Simulation summary

At the r²SCAN level, CePdP in P63/mmc shows a net magnetization of 0.34 Bohr magnetons per atom.
At the r2SCAN+U+rVV10 level, FeAlO2Cl2 in Pmm2, orthorhombic shows a net magnetization of 0.00 Bohr magnetons per atom.
At the r2SCAN+rVV10 level, rubidium cerium scandium sulfide (Rb4Ce3ScS8) in R-3m, rhombohedral shows a net magnetization of 0.00 Bohr magnetons per atom.
According to r2SCAN+rVV10, sodium lead uranium sulfide (Na2Pb3US6) in C2/m, monoclinic has a net magnetization of 0.00 Bohr magnetons per atom.
At the r²SCAN level, intermetallic NiRh2Ir8 in C2/m, monoclinic shows a net magnetization of 0.00 Bohr magnetons per atom.
According to r2SCAN+rVV10, RbMgPuSe3 in Cmcm has a net magnetization of 0.00 Bohr magnetons per atom.
At the r²SCAN level, rubidium neptunium ruthenium oxide (Rb2NpRu3O12) in P2, monoclinic shows a net magnetization of 0.05 Bohr magnetons per atom.
At the r²SCAN level, CaCuGe2O6 in P21/c, monoclinic shows a net magnetization of 0.00 Bohr magnetons per atom.